{"compound": "orthorhombic TiVMo3", "space_group": "Cmcm", "method": "r²SCAN", "width of the hyperbolic frequency range [eV]": 0.00, "mean imaginary dielectric constant ε₂ due to interband transitions at wavelengths of 800 to 2500 nm": 57}
{"compound": "monoclinic BaZn2", "space_group": "C2/m", "method": "r²SCAN", "width of the hyperbolic frequency range [eV]": 0.00, "mean imaginary dielectric constant ε₂ due to interband transitions at wavelengths of 800 to 2500 nm": 38}